Computed values

- BaZn2AlSn [I4mm]: r²SCAN volume 24.1 Å3/atom